Calculations on the Ba-Ni-Sn compound Ba3Ni2Sn7 [Cmmm] with r2SCAN meta-GGA yield an electrons per atom (filled shells, Sn 5p) of 3.0 and a band centre from the Fermi level (filled shells, Sn 5p) of -2.22 eV.

Calculations on gold scandium oxide (AuSc3O6) [P-1] with r2SCAN meta-GGA yield a calculated least direct gap with spin-orbit coupling of 2.43 eV.

With r2SCAN meta-GGA, we obtain for the La-Hf-Pd compound LaHfPd2 [P4/mmm] a resistivity times mean free path along worst axis of 17.7 ×10⁻¹⁶ Ω m².

Calculations on NpO(AsO4) [C2/c] with r2SCAN meta-GGA yield a volume of 16.1 Å³ per atom.

Calculations on AcScNpO6 [P-31c] with r²SCAN+U yield a volume of 15.7 Å³ per atom.

Calculations on ordered Hf1.5Zr0.5Mn [P4/mmm] with r2SCAN meta-GGA yield an absorption of a small sphere in water (400 to 700 nm) of 17 μm²/μm³ and an absorption of a small sphere in water (700 to 1350 nm) of 4.5 μm²/μm³.

Calculations on CsAlTiO4 [Imm2] with HSE06 hybrid DFT yield a calculated least direct gap of 5.84 eV and a calculated band gap with spin-orbit coupling of 5.79 eV.

With r²SCAN+rVV10, we obtain for C13H12N2O [P-1] a nearest neighbours (H–N) of 1.03 Å, a nearest neighbours (C–H) of 1.08 Å, a nearest neighbours (C–O) of 1.23 Å, a nearest neighbours (C–N) of 1.33 Å and a nearest neighbours (C–C) of 1.38 Å.